{"compound": "Ge4Si5C3", "space_group": "P3m1, #156", "system": "point defect V_Si (q = 0) (site 4 of 5), 48-site supercell, all Δμ = 0 relative to the elemental phases", "method": "r2SCAN", "remark": "doubtful: a label or description may not fit the structure that was computed", "formation energy [eV]": -0.63}
{"compound": "Cu3SbSe4", "space_group": "P-43m, #215", "system": "point defect V_Cu (q = 0), 32-site supercell, all Δμ = 0 relative to the elemental phases", "method": "LDA", "remark": "doubtful: it includes the strain energy of another functional's geometry", "formation energy [eV]": 0.94}
{"compound": "Sr8Sb5S", "space_group": "I-4", "system": "neutral Sb vacancy (site 1 of 2), 28-atom cell, from the pure elements", "method": "PET-MAD-S 1.6 (machine-learned potential)", "formation energy [eV]": 1.80}
{"compound": "HfMoGe", "space_group": "P31m, #157", "system": "point defect V_Ge (q = 0) (next to 3 Hf and 6 Mo), 27-site supercell, all Δμ = 0 relative to the elemental phases", "method": "PBEsol", "formation energy [eV]": 3.17}